Calculated properties

* gaseous Bi(OtBu), name: (tert-butoxo)bismuth: ωB97M-V without VV10//ωB97X-D3(BJ) (remark: not checked against measurements) mean static electronic polarizability ⟨α⟩ 15.4 Å3
* gaseous GeCl(OH), name: chloro(hydroxo)germanium: ωB97M-V without VV10//ωB97X-D3(BJ) (remark: not checked against measurements) mean static electronic polarizability ⟨α⟩ 7.46 Å3
* gaseous InH2(AsH3), name: (arsine)dihydridoindium: ωB97M-V without VV10//ωB97X-D3(BJ) (remark: not checked against measurements) mean static electronic polarizability ⟨α⟩ 13.5 Å3
* gaseous SbFBr, name: bromofluoroantimony: ωB97M-V without VV10//ωB97X-D3(BJ) (remark: not checked against measurements) mean static electronic polarizability ⟨α⟩ 9.32 Å3
* gaseous ZnCl(dmp), name: chloro(3-dimethylaminopropyl)zinc: ωB97M-V without VV10//ωB97X-D3(BJ) (remark: not checked against measurements) mean static electronic polarizability ⟨α⟩ 16.0 Å3
* gaseous Co(CO)2(NO)(PH3), name: dicarbonyl(nitrosyl)(phosphine)cobalt: ωB97M-V without VV10//ωB97X-D3(BJ) (remark: not checked against measurements; spin-contaminated) mean static electronic polarizability ⟨α⟩ 15.6 Å3
* gaseous GaMeCl, name: chloro(methyl)gallium: ωB97M-V without VV10//ωB97X-D3(BJ) (remark: not checked against measurements) mean static electronic polarizability ⟨α⟩ 9.43 Å3
* gaseous FeBr2(CO), name: dibromo(carbonyl)iron: ωB97M-V without VV10//ωB97X-D3(BJ) (remark: not checked against measurements) mean static electronic polarizability ⟨α⟩ 12.9 Å3
* gaseous SnMe3(NH2), name: amidotrimethyltin: ωB97M-V without VV10//ωB97X-D3(BJ) (remark: not checked against measurements) mean static electronic polarizability ⟨α⟩ 13.2 Å3
* gaseous MeCp, name: methylcyclopentadienyl radical: ωB97M-V without VV10//ωB97X-D3(BJ) (remark: not checked against measurements) mean static electronic polarizability ⟨α⟩ 10.6 Å3
* gaseous AlCl3(NHMe2), name: trichloro(dimethylamine)aluminium: ωB97M-V without VV10//ωB97X-D3(BJ) (remark: not checked against measurements) mean static electronic polarizability ⟨α⟩ 14.5 Å3
* gaseous Y(NH2), name: amidoyttrium: ωB97M-V without VV10//ωB97X-D3(BJ) (remark: not checked against measurements) mean static electronic polarizability ⟨α⟩ 20.8 Å3
* gaseous Ir(Me-amd)(CO), name: carbonyl(N,N'-dimethylacetamidinato)iridium: ωB97M-V without VV10//ωB97X-D3(BJ) (remark: not checked against measurements) mean static electronic polarizability ⟨α⟩ 18.4 Å3
* gaseous InMe(OMe)2, name: dimethoxo(methyl)indium: ωB97M-V without VV10//ωB97X-D3(BJ) (remark: not checked against measurements) mean static electronic polarizability ⟨α⟩ 12.3 Å3
* gaseous SnCl(OMe), name: chloro(methoxo)tin: ωB97M-V without VV10//ωB97X-D3(BJ) (remark: not checked against measurements) mean static electronic polarizability ⟨α⟩ 10.7 Å3
* gaseous YH(NHMe)2, name: hydridobis(methylamido)yttrium: ωB97M-V without VV10//ωB97X-D3(BJ) (remark: not checked against measurements) mean static electronic polarizability ⟨α⟩ 13.5 Å3